gaseous PtCl2(PMe3) (name: dichloro(trimethylphosphine)platinum) was studied in ωB97X-D3(BJ), where its shortest centre–ligand Pt–Cl bond distance equals 2.265 angstrom, its max. central atom-ligand distance d(Pt-Cl) equals 2.280 angstrom, its Pt-P internuclear distance equals 2.141 angstrom, its bond angle ∠(Cl–Pt–Cl) equals 171 °, its minimum Cl-Pt-P angle equals 90 ° and its largest Cl–Pt–P bond angle equals 99 °.